formula; case; theory; shortest bond length from Sc to F [Å]; longest bond length from Sc to F [Å]; bond length from Sc to water [Å]
aqueous species ScF5(H2O)²⁻; singlet with an octahedral ligand arrangement; B3LYP-D4/C-PCM with no outer waters; 1.982; 2.021; 2.354